First-principles data

DFT (LDA) run on (1 0 0)-oriented SiWO4 surface (space group Cmmm, orthorhombic), film thickness 9.5 Å finished: calculated band-gap energy = 0.00 eV
DFT (LDA) run on (0 1 0)-oriented B27 titanium monosilicide surface, film thickness 5.5 Å finished: calculated band-gap energy = 0.00 eV [lab value: bulk TiSi (Pnma): band gap 0 eV (metallic, no gap)]
hybrid DFT (HSE06) run on GaAl4P5 (space group I-4m2), (100) surface, 7.8 Å film finished: calculated band-gap energy = 2.15 eV
DFT-PBEsol run on AlCu (space group R-3m), (10-10) surface, 6.3 Å film finished: calculated band-gap energy = 0.00 eV [lab value: bulk AlCu (body-centered orthorhombic): band gap 0 eV (metallic, no gap)]
DFT (LDA) run on (1 0 0)-oriented AlAg2SrSb surface (space group I4mm, tetragonal), film thickness 4.4 Å finished: calculated band-gap energy = 0.00 eV
HSE06@PBE run on B2CSe (space group R3m, rhombohedral) finished: calculated band-gap energy = 1.32 eV
HSE06@PBE run on (0 1 0)-oriented ZnHgCdTe3 surface (space group Imm2, orthorhombic), film thickness 6.9 Å finished: calculated band-gap energy = 1.81 eV
DFT-PBE run on (1 1 0)-oriented Sn4PbSeTe4 surface (space group I4mm, tetragonal), film thickness 6.4 Å finished: calculated band-gap energy = 0.57 eV
vdW-DF run on tetragonal TlS (space group I4/mcm) finished: calculated band-gap energy = 0.69 eV [lab value: band gap 0.9 eV]
DFT-PBE run on In4NP3 (space group R3m, rhombohedral) finished: calculated band-gap energy = 0.00 eV
HSE06@PBE run on (10-10)-oriented B4 zinc(II) oxide surface, film thickness 11.2 Å finished: calculated band-gap energy = 2.57 eV [lab value: bulk ZnO (wurtzite, P63mc): band gap 3.2 eV]
HSE06@PBE run on zinc metasilicate (ZnSiO3) (space group C2/m, monoclinic), (1 0 0) facet, film thickness 5.9 Å finished: calculated band-gap energy = 4.39 eV